According to optB86b-vdW on r2SCAN geometries, Nb_Zr in ZrC (space group Fm-3m, #225) (remark: not checked against measurements) has a heat of solution of niobium (references: bulk Nb and bulk Zr) of 0.47 eV.
According to DFT (r2SCAN), Sb on Ti's site in Ti (space group P63/mmc) (remark: not checked against measurements) has a Sb defect formation energy (reference: elemental bulk Sb) of -1.34 eV.